Relaxed structures from a DFT study of these cases:
- the reaction Fe* + Hhfac(g) → Fe(hfac)* + 0.5 H2(g) at the added Fe atom (originally bonded to 4 Fe) on Fe(110) with an adatom
- the reaction Fe(hfac)* → Fe(hfac)(g) at the added Fe atom (originally bonded to 4 Fe) on Fe(110) with an adatom
- the reaction Fe* + Hhfac(g) → Fe(hfac)(g) + 0.5 H2(g) at the added Fe atom (originally bonded to 4 Fe) on Fe(110) with an adatom
- the etch reaction Fe(s) + Hhfac(g) → Fe(hfac)(g) + 0.5 H2(g) of bulk Fe (Im-3m)
- the added Fe atom (originally bonded to 4 Fe) carrying 1 hfac on Fe(110) with an adatom

They can include metastable forms and reference structures, such as a clean host or a free molecule. Learned potentials proposed many of the starting structures, and made any amorphous part.

A slab (C5F6Fe76HO2, net moment 211.8 μB), relaxed in r2SCAN+rVV10 with the first 25 atoms held:
90
Lattice="14.2745 0 0 7.1372 10.0936 0 0 0 25" pbc="T T F"
Fe 0 0 6
Fe 2.855 0 6
Fe 5.71 0 6
Fe 8.565 0 6
Fe 11.42 0 6
Fe 1.427 2.019 6
Fe 4.282 2.019 6
Fe 7.137 2.019 6
Fe 9.992 2.019 6
Fe 12.847 2.019 6
Fe 2.855 4.037 6
Fe 5.71 4.037 6
Fe 8.565 4.037 6
Fe 11.42 4.037 6
Fe 14.274 4.037 6
Fe 4.282 6.056 6
Fe 7.137 6.056 6
Fe 9.992 6.056 6
Fe 12.847 6.056 6
Fe 15.702 6.056 6
Fe 5.71 8.075 6
Fe 8.565 8.075 6
Fe 11.42 8.075 6
Fe 14.274 8.075 6
Fe 17.129 8.075 6
Fe 7.088 4.038 7.923
Fe 2.861 2.013 7.997
Fe 5.723 2 8.019
Fe 8.553 2.011 7.974
Fe 11.431 2.019 7.99
Fe 14.276 2.012 8.003
Fe 4.282 4.03 7.999
Fe 10.005 4.041 7.961
Fe 12.851 4.038 8.012
Fe 15.708 4.034 7.991
Fe 14.27 6.05 8.013
Fe 5.696 6.062 7.993
Fe 8.55 6.054 8
Fe 17.132 6.051 8.001
Fe 7.14 8.074 8.016
Fe 9.994 8.066 8.041
Fe 12.862 8.07 7.99
Fe 15.71 8.065 7.996
Fe 18.55 8.072 8.005
Fe 8.574 10.081 8.007
Fe 11.426 10.083 8.001
Fe 14.293 10.081 8.004
Fe 17.137 10.087 8.002
Fe 19.979 10.087 7.998
Fe 11.415 6.06 8.054
Fe 8.454 3.983 9.825
Fe 5.73 0.029 9.997
Fe 14.269 0.004 9.971
Fe 1.451 2.004 9.988
Fe 4.273 2.033 9.993
Fe 10.002 1.996 9.956
Fe 12.841 1.994 10.017
Fe 5.729 3.997 10.008
Fe 11.432 4.028 10.03
Fe 14.309 4.022 10.009
Fe 17.119 4.041 9.992
Fe 4.3 6.041 10.007
Fe 7.08 6.023 10.007
Fe 15.694 6.048 10.006
Fe 11.574 8.097 10.011
Fe 14.29 8.077 10.003
Fe 17.129 8.06 10.005
Fe 19.979 8.078 10.005
Fe 10.021 10.089 10.021
Fe 15.728 10.078 10.027
Fe 18.562 10.083 10.023
Fe 7.195 1.998 10.105
Fe 9.844 5.932 10.101
Fe 12.909 6.036 10.075
Fe 8.524 8.065 10.088
O 9.671 7.389 11.55
Fe 9.489 3.457 11.787
O 10.809 4.928 11.783
C 12.045 5.548 11.919
C 12.068 7.017 11.904
C 10.898 7.899 11.874
H 12.91 7.444 12.441
F 9.949 9.946 12.589
F 13.012 3.578 12.83
C 10.827 8.966 12.938
C 12.836 4.902 13.039
F 14.043 5.455 13.201
F 12.014 9.55 13.157
F 10.395 8.472 14.107
F 12.176 5.016 14.21

A slab (C5F6Fe76HO2, net moment 212.1 μB), relaxed in r2SCAN+rVV10 with the first 25 atoms held:
90
Lattice="14.2745 0 0 7.1372 10.0936 0 0 0 25" pbc="T T F"
Fe 0 0 6
Fe 2.855 0 6
Fe 5.71 0 6
Fe 8.565 0 6
Fe 11.42 0 6
Fe 1.427 2.019 6
Fe 4.282 2.019 6
Fe 7.137 2.019 6
Fe 9.992 2.019 6
Fe 12.847 2.019 6
Fe 2.855 4.037 6
Fe 5.71 4.037 6
Fe 8.565 4.037 6
Fe 11.42 4.037 6
Fe 14.274 4.037 6
Fe 4.282 6.056 6
Fe 7.137 6.056 6
Fe 9.992 6.056 6
Fe 12.847 6.056 6
Fe 15.702 6.056 6
Fe 5.71 8.075 6
Fe 8.565 8.075 6
Fe 11.42 8.075 6
Fe 14.274 8.075 6
Fe 17.129 8.075 6
Fe 7.139 0.012 8.029
Fe 2.837 2.018 7.981
Fe 5.687 2.014 7.999
Fe 8.554 2.023 8.019
Fe 11.451 2.014 7.98
Fe 14.29 2.014 7.992
Fe 4.272 4.039 8.011
Fe 7.114 4.023 8.014
Fe 9.99 4.02 7.981
Fe 12.879 4.038 7.96
Fe 15.696 4.048 7.991
Fe 8.568 6.035 8.005
Fe 11.432 6.049 7.997
Fe 5.705 6.052 8.009
Fe 14.27 6.073 8.012
Fe 17.12 6.068 7.988
Fe 7.155 8.066 7.989
Fe 9.993 8.058 8.001
Fe 12.84 8.086 8.004
Fe 15.699 8.097 7.997
Fe 18.558 8.085 8.009
Fe 8.57 10.085 8
Fe 11.401 10.087 7.992
Fe 19.999 10.087 7.999
Fe 9.988 0.02 8.064
Fe 11.509 4.058 9.893
Fe 1.433 2.017 9.989
Fe 4.231 1.99 9.988
Fe 6.963 1.984 10.033
Fe 10.117 1.989 10.015
Fe 12.91 2.027 10.021
Fe 8.554 4.012 9.994
Fe 17.115 4.04 9.987
Fe 14.268 4.053 10.014
Fe 10.012 5.98 10.037
Fe 7.128 6.053 9.991
Fe 15.716 6.069 9.997
Fe 18.513 6.092 9.991
Fe 5.76 8.041 9.969
Fe 8.589 8.038 10.003
Fe 11.399 8.042 10.011
Fe 14.29 8.083 9.974
Fe 17.084 8.119 9.976
Fe 7.158 10.076 10.001
Fe 9.983 10.054 10.01
Fe 12.782 10.05 10.006
Fe 8.477 0.099 10.147
Fe 5.62 4.036 10.083
Fe 12.866 6.064 10.057
Fe 18.668 10.046 10.055
Fe 10.08 3.794 11.807
O 8.075 3.693 11.938
C 9.079 0.844 12.013
C 7.678 1.239 11.975
O 10.079 1.784 11.982
C 7.209 2.632 11.958
H 6.996 0.548 12.462
F 5.475 4.099 12.629
F 17.763 9.289 12.736
C 6.091 2.923 12.938
F 5.143 1.974 12.96
C 16.572 9.865 13.023
F 15.653 8.888 13.086
F 6.558 3.056 14.187
F 9.548 0.294 14.255

A slab (C5F6Fe76HO2, net moment 212.2 μB), relaxed in r2SCAN+rVV10 with the first 25 atoms held:
90
Lattice="14.2745 0 0 7.1372 10.0936 0 0 0 25" pbc="T T F"
Fe 0 0 6
Fe 2.855 0 6
Fe 5.71 0 6
Fe 8.565 0 6
Fe 11.42 0 6
Fe 1.427 2.019 6
Fe 4.282 2.019 6
Fe 7.137 2.019 6
Fe 9.992 2.019 6
Fe 12.847 2.019 6
Fe 2.855 4.037 6
Fe 5.71 4.037 6
Fe 8.565 4.037 6
Fe 11.42 4.037 6
Fe 14.274 4.037 6
Fe 4.282 6.056 6
Fe 7.137 6.056 6
Fe 9.992 6.056 6
Fe 12.847 6.056 6
Fe 15.702 6.056 6
Fe 5.71 8.075 6
Fe 8.565 8.075 6
Fe 11.42 8.075 6
Fe 14.274 8.075 6
Fe 17.129 8.075 6
Fe 12.845 0.012 8.029
Fe 2.872 2.014 7.982
Fe 5.695 2.012 7.992
Fe 8.532 2.011 7.982
Fe 11.428 2.021 8.021
Fe 14.3 2.012 8.001
Fe 4.287 4.044 7.991
Fe 7.106 4.036 7.959
Fe 9.993 4.019 7.978
Fe 12.871 4.018 8.014
Fe 15.714 4.038 8.011
Fe 8.552 6.048 7.996
Fe 11.417 6.03 8.004
Fe 14.278 6.048 8.008
Fe 5.712 6.07 8.012
Fe 17.14 6.066 7.989
Fe 7.142 8.083 8.004
Fe 9.995 8.056 7.998
Fe 12.829 8.064 7.988
Fe 15.699 8.081 8.01
Fe 18.561 8.096 7.997
Fe 8.583 10.081 7.991
Fe 11.415 10.083 7.999
Fe 14.259 10.085 7.998
Fe 9.995 0.017 8.064
Fe 8.476 4.057 9.892
Fe 1.481 1.991 9.992
Fe 4.276 2.017 9.99
Fe 7.074 2.025 10.02
Fe 9.865 1.984 10.023
Fe 13.022 1.986 10.032
Fe 2.872 4.042 9.989
Fe 11.429 4.012 9.99
Fe 5.717 4.051 10.012
Fe 9.97 5.979 10.031
Fe 12.853 6.052 9.994
Fe 15.745 6.092 9.99
Fe 18.542 6.069 9.998
Fe 8.586 8.042 10.011
Fe 11.394 8.039 10.002
Fe 14.222 8.039 9.97
Fe 17.177 8.117 9.975
Fe 19.97 8.084 9.975
Fe 7.203 10.051 10.003
Fe 10.001 10.055 10.006
Fe 12.827 10.075 10
Fe 11.511 0.101 10.149
Fe 14.364 4.038 10.082
Fe 7.118 6.062 10.056
Fe 15.589 10.042 10.05
Fe 9.907 3.81 11.804
O 11.915 3.704 11.933
C 10.904 0.86 12.014
C 12.306 1.249 11.978
O 9.908 1.804 11.991
C 12.779 2.64 11.956
H 12.986 0.556 12.466
F 14.517 4.105 12.618
F 16.487 9.306 12.723
C 13.899 2.932 12.933
F 14.844 1.98 12.958
C 17.679 9.876 13.017
F 18.595 8.895 13.077
F 13.435 3.074 14.182
F 10.427 0.298 14.252

A slab (C5F6Fe76HO2, net moment 212.2 μB), relaxed in r2SCAN+rVV10 with the first 25 atoms held:
90
Lattice="14.2745 0 0 7.1372 10.0936 0 0 0 25" pbc="T T F"
Fe 0 0 6
Fe 2.855 0 6
Fe 5.71 0 6
Fe 8.565 0 6
Fe 11.42 0 6
Fe 1.427 2.019 6
Fe 4.282 2.019 6
Fe 7.137 2.019 6
Fe 9.992 2.019 6
Fe 12.847 2.019 6
Fe 2.855 4.037 6
Fe 5.71 4.037 6
Fe 8.565 4.037 6
Fe 11.42 4.037 6
Fe 14.274 4.037 6
Fe 4.282 6.056 6
Fe 7.137 6.056 6
Fe 9.992 6.056 6
Fe 12.847 6.056 6
Fe 15.702 6.056 6
Fe 5.71 8.075 6
Fe 8.565 8.075 6
Fe 11.42 8.075 6
Fe 14.274 8.075 6
Fe 17.129 8.075 6
Fe 8.53 6.052 7.941
Fe 9.999 0.002 8.004
Fe 12.838 0.001 7.998
Fe 2.855 2.014 7.991
Fe 5.714 2.01 8.005
Fe 8.559 2.015 7.99
Fe 11.411 2.031 8.014
Fe 14.273 2.019 8.007
Fe 4.283 4.032 8.004
Fe 7.109 4.028 7.963
Fe 10.008 4.044 7.985
Fe 15.703 4.037 8.003
Fe 5.703 6.057 7.997
Fe 11.446 6.06 7.98
Fe 14.279 6.053 8.01
Fe 17.138 6.054 8
Fe 7.143 8.077 8.033
Fe 9.999 8.077 8.045
Fe 12.859 8.077 8.002
Fe 15.714 8.072 7.992
Fe 18.557 8.075 8.009
Fe 8.565 10.081 8.021
Fe 11.424 10.091 7.994
Fe 14.284 10.085 8
Fe 12.844 4.042 8.051
Fe 9.92 6.074 9.841
Fe 8.521 4.002 9.905
Fe 5.703 0.031 9.975
Fe 8.58 -0.001 10.008
Fe 11.417 0.005 10.012
Fe 14.236 0.009 9.992
Fe 1.447 2 9.983
Fe 4.265 2.028 9.993
Fe 7.141 2.008 10.036
Fe 9.97 2.029 10.014
Fe 12.827 2.028 9.975
Fe 5.715 4.011 10.031
Fe 17.118 4.044 9.993
Fe 4.297 6.043 10.01
Fe 7.12 5.989 9.998
Fe 15.702 6.07 10.005
Fe 5.721 8.055 10.015
Fe 14.3 8.092 10.005
Fe 17.131 8.079 10.004
Fe 10.032 10.082 10.003
Fe 14.326 4.041 10.061
Fe 12.887 6.068 10.051
Fe 11.524 8.084 10.058
Fe 11.368 4.093 10.167
Fe 8.51 8.058 10.155
O 9.619 7.052 11.717
Fe 9.358 5.009 11.888
C 12.096 7.027 11.931
C 10.818 7.74 11.912
C 12.322 5.575 11.987
O 11.276 4.677 12.094
H 12.881 7.599 12.419
F 13.873 3.904 12.647
F 9.652 9.661 12.662
C 13.404 5.141 12.959
F 14.459 5.969 12.987
C 10.647 8.794 12.98
F 11.759 9.515 13.179
F 12.927 5.062 14.21
F 10.304 8.242 14.158

A slab (C5F6Fe76HO2, net moment 211.8 μB), relaxed in r2SCAN+rVV10 with the first 25 atoms held:
90
Lattice="14.2745 0 0 7.1372 10.0936 0 0 0 25" pbc="T T F"
Fe 0 0 6
Fe 2.855 0 6
Fe 5.71 0 6
Fe 8.565 0 6
Fe 11.42 0 6
Fe 1.427 2.019 6
Fe 4.282 2.019 6
Fe 7.137 2.019 6
Fe 9.992 2.019 6
Fe 12.847 2.019 6
Fe 2.855 4.037 6
Fe 5.71 4.037 6
Fe 8.565 4.037 6
Fe 11.42 4.037 6
Fe 14.274 4.037 6
Fe 4.282 6.056 6
Fe 7.137 6.056 6
Fe 9.992 6.056 6
Fe 12.847 6.056 6
Fe 15.702 6.056 6
Fe 5.71 8.075 6
Fe 8.565 8.075 6
Fe 11.42 8.075 6
Fe 14.274 8.075 6
Fe 17.129 8.075 6
Fe 12.896 4.037 7.923
Fe 1.434 0.003 8.005
Fe 4.274 0.01 7.996
Fe 7.122 0.004 7.99
Fe 9.989 0.009 8.043
Fe 12.845 0.001 8.017
Fe 2.853 2.024 8.001
Fe 5.714 2.026 8.013
Fe 11.435 2.02 8
Fe 14.289 2.013 7.992
Fe 4.277 4.041 7.992
Fe 7.133 4.037 8.011
Fe 9.981 4.034 7.961
Fe 15.703 4.046 8
Fe 5.708 6.063 8.003
Fe 8.554 6.055 7.989
Fe 11.431 6.064 7.974
Fe 14.26 6.074 8.019
Fe 17.123 6.062 7.997
Fe 7.143 8.081 7.998
Fe 9.985 8.081 8.002
Fe 12.828 8.087 8.004
Fe 15.695 8.085 8
Fe 18.547 8.087 8.008
Fe 8.569 2.016 8.054
Fe 11.531 4.092 9.825
Fe 2.856 0.017 10.006
Fe 4.291 2.028 10.004
Fe 15.684 2.035 10.007
Fe 12.904 2.052 10.006
Fe 2.867 4.034 9.994
Fe 8.553 4.047 10.028
Fe 5.676 4.054 10.009
Fe 14.255 4.078 10.009
Fe 15.711 6.041 9.992
Fe 7.145 6.081 10.018
Fe 9.983 6.08 9.956
Fe 18.532 6.073 9.988
Fe 14.255 8.045 9.995
Fe 5.717 8.071 9.972
Fe 8.56 8.086 10.024
Fe 11.394 8.091 10.027
Fe 17.095 8.079 10.021
Fe 7.143 10.091 10.005
Fe 12.832 10.092 10.004
Fe 15.547 10.072 10.011
Fe 11.46 0.01 10.09
Fe 7.075 2.04 10.077
Fe 10.142 2.143 10.102
Fe 12.788 6.077 10.106
O 10.316 0.688 11.553
O 9.173 3.148 11.782
Fe 10.495 4.619 11.786
C 9.089 0.176 11.874
C 7.918 1.057 11.904
C 7.938 2.526 11.92
H 7.076 0.629 12.441
F 17.176 8.224 12.592
F 6.956 4.492 12.824
C 16.296 9.203 12.939
C 7.147 3.172 13.039
F 5.946 2.608 13.211
F 15.11 8.618 13.155
F 16.725 9.698 14.108
F 7.813 3.071 14.207

A molecule (C5F6FeHO2, net moment 5 μB), relaxed in r2SCAN+rVV10:
15
C5F6FeHO2
Fe 2.348 -1.349 1.236
O 1.503 -1.348 -0.514
C 0.483 -0.707 -0.911
C 0.12 -0.976 -2.373
F 1.147 -0.661 -3.171
F -0.157 -2.274 -2.548
F -0.946 -0.268 -2.771
C -0.287 0.17 -0.154
C 0.03 0.419 1.178
C -0.829 1.381 2
F -1.363 0.742 3.049
F -1.83 1.909 1.284
F -0.079 2.387 2.468
O 0.995 -0.085 1.828
H -1.136 0.66 -0.602

A molecule (C5F6FeHO2, net moment 3 μB), relaxed in r2SCAN+rVV10:
15
C5F6FeHO2
Fe -1.744 0.079 2.073
O -1.662 1.312 0.716
C -0.737 1.062 -0.168
C -0.7 2.105 -1.265
F 0.244 1.857 -2.186
F -1.882 2.171 -1.905
F -0.46 3.328 -0.758
C 0.158 -0.007 -0.188
C 0.251 -1.041 0.743
C 1.288 -2.131 0.568
F 0.705 -3.34 0.477
F 2.12 -2.176 1.625
F 2.039 -1.961 -0.531
O -0.473 -1.22 1.812
H 0.854 -0.037 -1.012

A molecule (C5F6FeHO2, net moment 3 μB), relaxed in r2SCAN+rVV10:
15
C5F6FeHO2
Fe 2.044 1 1.56
O 2.28 0.123 -0.043
C 1.162 -0.251 -0.588
C 1.304 -0.976 -1.917
F 0.677 -0.31 -2.91
F 2.58 -1.123 -2.269
F 0.744 -2.204 -1.869
C -0.131 -0.061 -0.101
C -0.513 0.569 1.082
C -2.003 0.635 1.384
F -2.252 1.301 2.51
F -2.532 -0.601 1.511
F -2.681 1.239 0.386
O 0.254 1.11 1.98
H -0.934 -0.451 -0.715
